First-principles data

[r²SCAN with HSE06 band edges] triclinic Bi₂₅GaO₃₉ in P1, N replacing O (NO), site at 0.32 0.53 0.42, multiplicity 1, Wyckoff letter a: ZPL energy for electron capture by the 0 charge state = 2.46 eV, structural relaxation energy after a defect of charge 0 captures an electron = 0.67 eV, mean phonon energy Eph for capture of an electron by the 0 charge state = 44 meV, lower-bound Huang-Rhys factor for capture of an electron by the defect with charge 0 = 15.1, classical activation energy for non-radiative electron capture by a centre of charge 0 = 1.21 eV, PL band maximum ħω_max for radiative capture of a CBM electron in charge state 0 = 1.79 eV